[PET-OMat-S+D3(BJ) (machine-learned potential)] MgZnHf2O6 (R3), +1% equibiaxial strain in (11-20): volume = 11.6 Å³ per atom
[MACE-MPA-0 (machine-learned potential)] CsLiNiF6 (F-43m): volume = 18.5 Å³ per atom